According to r2SCAN with HSE06 band edges, Si incorporated on the Ga sublattice in AgMg2GaS4 (I-42m, no. 121) (at the chemical potential limit most favorable to the defect) has a defect formation energy ΔHD,q (q = +1, EF = EV) of -0.98 eV and a defect formation energy ΔHD,q (q = -1, EF = EV) of 5.17 eV.
According to r2SCAN with HSE06 band edges, Nd incorporated on the Sc sublattice in orthorhombic scandium tungstate (at the chemical potential limit most favorable to the defect) has a defect formation energy ΔHD,q (q = 0, EF = EV) of 0.74 eV.
According to r2SCAN with HSE06 band edges, an O self-interstitial in M'-type lutetium tantalate (at the chemical potential limit most favorable to the defect) has a defect formation energy ΔHD,q (q = +2, EF = EV) of 1.15 eV, a defect formation energy ΔHD,q (q = +1, EF = EV) of 1.69 eV, a defect formation energy ΔHD,q (q = 0, EF = EV) of 2.66 eV, a defect formation energy ΔHD,q (q = -1, EF = EV) of 5.42 eV and a defect formation energy ΔHD,q (q = -2, EF = EV) of 7.83 eV.
At the r2SCAN with HSE06 band edges level, Li incorporated on the Hg sublattice in ordered Hg0.5Cd0.25Zn0.25S (I-42m, no. 121) (at the chemical potential limit most favorable to the defect) shows a defect formation energy ΔHD,q (q = +1, EF = EV) of 0.52 eV and a defect formation energy ΔHD,q (q = -1, EF = EV) of 0.98 eV.